Computed values

| Formula | System | Theory | Remark | Result |
|---|---|---|---|---|
| Si(111), with one H on each top Si atom | etch step (*Si)3Si• + HCl(g) → (*Si)3SiCl + H(g) (the dangling bond taking Cl from HCl), 1.15 nm² cell | transition-state theory on RPBE//r2SCAN+rVV10 | r2SCAN+rVV10 missed its lab check on barriers; semilocal DFT tends to lower or remove radicals' barriers | log10(r/s⁻¹) for barrier crossing per vacant site from the gas at 1 Torr and 25 °C -8.8; log10(r/s⁻¹) for barrier crossing per vacant site from the gas at 1 Torr and 250 °C -3.4; log10(r/s⁻¹) for barrier crossing per vacant site from the gas at 1 Torr and 600 °C -0.3 |
| H/Si(110) surface, H-covered everywhere but the reaction site | reaction Ge2H6(g) → GeH3* + GeH3* (dissociative adsorption) at two bonded surface atoms (bare Ge and bare Ge), 1.25 nm² slab cell | transition-state theory on HSE06-D3(BJ)//r2SCAN+rVV10 with a ωB97M-V cluster correction | r2SCAN+rVV10 missed its lab check on barriers | log10(rate/s⁻¹) per free site from the gas at 1 Torr, 400 °C -1.3; log10(rate/s⁻¹) per free site from the gas at 1 Torr, 600 °C -0.6; log10(rate/s⁻¹) per free site from the gas at 1 Torr, 800 °C -0.1; log10(rate/s⁻¹) per free site from the gas at 1 Torr, 1000 °C 0.3; log10 of the rate constant in s⁻¹ from the adsorbed state at 400 °C 6.1; log10 of the rate constant in s⁻¹ from the adsorbed state at 600 °C 7.5 |
| α-cristobalite SiO2(101) at a single-silanol coverage of 4.9 groups/nm² | etch step (*O)2GeF2 + H2O(g) → (*O)GeF2(OH) + *OH (H2O breaking the Ge-O back bond; once the site has reacted with 1 HF; Ge in place of the reacting Si atom), periodic slab with a lateral area of 1.63 nm² | transition-state theory on HSE06-D3(BJ)//r2SCAN+rVV10 | r2SCAN+rVV10 missed its lab check on barriers | log10(r/s⁻¹) for barrier crossing per vacant site from the gas at 1 Torr and 25 °C -2.5; log10(r/s⁻¹) for barrier crossing per vacant site from the gas at 1 Torr and 250 °C -1.0; log10(r/s⁻¹) for barrier crossing per vacant site from the gas at 1 Torr and 600 °C -0.1; log10 of the rate constant in s⁻¹ for reaction from the adsorbed state at 25 °C 3.1; log10 of the rate constant in s⁻¹ for reaction from the adsorbed state at 250 °C 7.2; log10 of the rate constant in s⁻¹ for reaction from the adsorbed state at 600 °C 9.4 |